crystal, case, method, remark, binding energy to a neighbouring Ta vacancy (positive if they attract) [eV], barrier to hop into a neighbouring Ta vacancy [eV], activation energy of the vacancy hop relative to Ta's own (barrier difference less binding) [eV]
substitutional niobium on an tantalum site in a-Ta75Si25, mean value over the sites sampled, DFT (r2SCAN), not checked against measurements; a learned potential made the glass; sites were chosen for an easy hop of the host's atom, 0.06, 0.52, -0.16